1. corundum (aluminum(III) oxide), substitutional Pd impurity at the Al site, 0 charge state, S = 1/2, symmetry close to C1: r2SCAN on HSE06 geometries total spin population on the Al atoms 0.00 electrons, total spin population on the O atoms 0.39 electrons, total spin population on the Pd atoms 0.61 electrons